ZnFe3S4 (P-43m) was studied in DFT (PBEsol) (remark: not the ground state; doubtful), where its computed band gap equals 0.0 eV. BeNa₂SiTeSe₃ (#1) was studied in HSE06 hybrid DFT, where its computed band gap equals 3.3 eV. Mg₃PbH₂ (#63) was studied in HSE06 hybrid DFT, where its computed band gap equals 0.0 eV. Within HSE06+D3(BJ), TiWS2Se2 (P-3m1) is found to have a computed band gap of 0.0 eV. Within DD-RSH-CAM, C26H18N4Ni (Cmc21) (at 6 GPa) is found to have a computed band gap of 2.3 eV. TeAsI (#12) was studied in evGW0@r2SCAN, where its computed band gap equals 1.1 eV. RbTaP2O8 (C2/m) (+1% uniaxial strain along [001]) was studied in HSE06 hybrid DFT, where its computed band gap equals 5.0 eV. Within OFR2, LiMgAl4 (F-43m) is found to have a computed band gap of 0.0 eV. Hf₂Rh (#139) (in the unit cell of Ti₂Rh) was studied in r2SCAN meta-GGA, where its computed band gap equals 0.0 eV. In the lab, unstrained Hf2Rh (Ti2Ni type, Fd-3m) shows a band gap of 0 eV (a metal, no gap). Sc₂SnGeSb₂Te₈ (#6) was studied in r2SCAN+rVV10, where its computed band gap equals 0.5 eV. Co₃RuNi₄Si₄ (#2) (ε_biax = +1% in the (100) plane) was studied in HSE06 hybrid DFT, where its computed band gap equals 0.0 eV. Bi4SeSTe4 (C2/m) (C2/m order with 67% unlike pairs) was studied in HSE06+D3, where its computed band gap equals 1.0 eV. Within QSGW, BiOF (#166) is found to have a computed band gap of 5.0 eV. Experiment gives BiOF (P4/nmm) a band gap of 3.64 eV. Within GW (G0W0 from r2SCAN), Ga4TaNb3O16 (C2) is found to have a computed band gap of 4.9 eV. Within HSE06 hybrid DFT, Ca₄MgCdP₂As₂ (#8) (ε_biax = +0.5% in the (001) plane) is found to have a computed band gap of 2.0 eV. Ag₅Sn₂ (#2) (under biaxial strain of +1.6% in the (010) plane, other dimensions fixed) was studied in DFT (PBEsol), where its computed band gap equals 0.0 eV. Within HSE06 hybrid DFT, LaYNi4Ga2 (P-6m2) (+3.6% biaxial strain in the (0001) plane, other dimensions held) is found to have a computed band gap of 0.0 eV. Within r2SCAN meta-GGA, Mo₃NbCN₃ (#38) (in the unit cell of Zr₃NbCN₃) is found to have a computed band gap of 0.0 eV. SiSSe (#3) (in the unit cell of GeSSe) was studied in HSE06+D3(BJ), where its computed band gap equals 1.5 eV. Within PBEsol+SOC, RuNi₂Pt₂Pd (#123) is found to have a computed band gap of 0.0 eV. Sn₄HgSeTe₄ (#107) was studied in HSE06 hybrid DFT, where its computed band gap equals 0.0 eV. Within GW (G0W0 from r2SCAN), Al₃B₂As₄Sb (#8) is found to have a computed band gap of 1.6 eV. InBiS₂ (#13) was studied in BEEF-vdW, where its computed band gap equals 0.0 eV. Within rVV10, C₆H₈N₂O₂ (#14) (ε_biax = +1.2% in the (001) plane) is found to have a computed band gap of 2.1 eV. Ir₂In₅ (#15) was studied in HSE12s, where its computed band gap equals 0.0 eV. Within HSE06+D3(BJ), Hf₃Te₂ (#139) (ε_biax = -1.2% in the (001) plane) is found to have a computed band gap of 0.0 eV. Within PBE0-1/3, Ir₈Te₅S₇ (#1) (ε_biax = +2.4% in the (001) plane) is found to have a computed band gap of 1.6 eV. Mg₂Ta₂O₇ (#12) was studied in SG4, where its computed band gap equals 3.9 eV. Within DFT (PBEsol), Ba₂Y₂S₅ (#46) is found to have a computed band gap of 1.8 eV. C4O2Te4 (P21/c) was studied in B3LYP, where its computed band gap equals 2.7 eV. VPt₃Zn₂ (#123) (ε_biax = +1.6% in the (001) plane) was studied in r2SCAN meta-GGA, where its computed band gap equals 0.0 eV. Within WC, TiAu₂Zn (#123) (in the unit cell of TiAu₂Al) is found to have a computed band gap of 0.0 eV.